First-principles data

According to PBEsol, the (001) face of Sn3GeO8 (Immm) (10.0 Å slab) has a conduction band minimum below the vacuum level of 6.33 eV.
At the AM05 level, Hf substituting for Ca in CaWO4 (C2/c) (1 in 4) (remark: doubtful: it includes the strain energy of another functional's geometry) shows an energy of substitution of 1.70 eV.
At the PBEsol level, an As dopant on a Si site (AsSi) (8-fold site) in UFe5Si3 (P4/mmm) (1-in-12 replacement) (remark: doubtful) shows a density of states within about 0.4 eV of the Fermi energy of 1.077 states/eV per atom, a spin polarisation of the electronic states near the Fermi level of -31.62 %, a total magnetic moment per cell of 10.59 μB and a max. atomic spin moment ms of 2.314 μB.
At the PET-MAD-S 1.6 (machine-learned potential) level, a neutral vacant Se site (VSe) (site 5 of 8) in Hf4ZrSe8Te2 (P3m1) (45-atom cell, chemical potentials of the pure elements) (remark: doubtful: it includes the strain energy of another functional's geometry) shows a defect formation enthalpy ΔHf of 3.04 eV.
At the LDA level, TiNbRh6In4 (I4/mmm) (remark: doubtful: it includes the strain energy of another functional's geometry) shows a heat of formation of -0.47 eV/atom.
According to HISS, a neutral vacant Zr site (VZr) (site 2 of 3) in Zr10Ga6C (P-31m) (34-site supercell) has a density of states within about 0.4 eV of the Fermi energy of 0.510 states/eV per atom.
At the r2SCAN+SOC level, SrCaPd2P2 (Pmm2) shows an atomic volume of 21.0 A^3/atom.
At the LDA level, a neutral S vacancy (site 2 of 5) in Pb7S5SeTe (Cm) (42-atom cell) shows a calculated ε(lowest unoccupied) − ε(highest occupied) of 0.233 eV.